Simulation summary

* (001)Si/SiO₂ structure, Si atom (bonded to 3 O at 1.61 to 1.62 Å and 1 Si at 2.40 Å; 0.1 Å into the Si from the interface) in a stack: HSE06 hybrid DFT (remark: one small model of the interface) ground-state intrinsic atomic orbital charge q_IAO of Si 1.45 e